| compound | space group | method | formation energy [eV/atom] |
|---|---|---|---|
| ordered Ba$_{0.5}$Sr$_{0.5}$ZnOS | P3m1, #156 | DFT-PBEsol | -1.8 |
| CaFe$_2$Al$_3$ | P4/mmm, #123 | DFT-HSE06 | -0.1 |
| Hf2Zr2S3Se5 | P3m1 | rVV10 | -1.4 |
| Zr$_4$GaN$_2$S | P$\bar{6}$m2, #187 | vdW-DF3-opt1 | -1.6 |
| orthorhombic silver aluminate | - | PBEsol+D3(BJ) | -1.9 |
| AlAu3 | Pm-3m | vdW-DF-cx | -0.2 |
| YNi$_3$Mn$_2$ | P6/mmm, #191 | MACE-MPA-0 (machine-learned potential) | -0.2 |
| TiNiAl$_2$ | P4/mmm, #123 | PET-OMat-S (machine-learned potential) | -0.6 |
| SiBiTe$_3$ | R$\bar{3}$, #148 | PET-OMat-S+D3(BJ) (machine-learned potential) | -0.2 |
| HfZrTiTe$_6$ | P312, #149 | r2SCAN+D3(BJ) | -0.9 |
| CoRh3As4 | Pm | PET-OMat-S (machine-learned potential) | -0.4 |
| VPd$_2$Cu | I4/mmm, #139 | DFT-r2SCAN | -0.2 |